DFT results

SnMg$_2$Se$_4$ (space group No. 10), Ag interstitial (Ag$_{\mathrm{i}}$) by r²SCAN -> change in total cell magnetisation on addition of one silver atom 0.00 μB
Mg$_{10}$GeTe$_{12}$ (space group No. 143), Ag interstitial (Ag$_{\mathrm{i}}$) by r²SCAN -> change in total cell magnetisation on addition of one silver atom 0.96 μB